Within r2SCAN+rVV10, BaSrCdAsP (space group Cmc21) is found to have a hole eff. mass (a direction) of 0.30 m_e, a hole effective mass along b of 0.63 m_e and a hole effective mass along c of 1.0 m_e.

the scandium platinum silicide Sc$_3$Pt$_2$Si$_3$ (space group No. 63) was studied in r2SCAN, where its reflectance at 450 nm equals 46 %, its reflectance at 550 nm equals 45 %, its reflectance at 633 nm equals 49 % and its reflectance at 650 nm equals 50 %.